Simulation summary

An O atom (bonded to 1 In, 1 Ga and 1 Zn; 3.04 Å from the defect) at an O vacancy (charge 0; the missing O was bonded to 2 In and 1 Ga; nearest metals In at 1.7 Å, In at 1.8 Å, Ga at 2.4 Å, Ga at 3.5 Å and In at 3.7 Å) in amorphous InGaZnO4 quenched at 270 K/ps was studied in r²SCAN (remark: such values missed their lab check; a learned potential made the glass; includes a lasting rearrangement of the glass), where its ¹⁷O quadrupole coupling constant (C_Q) equals 4.44 MHz and its quadrupolar asymmetry parameter ηQ equals 0.46.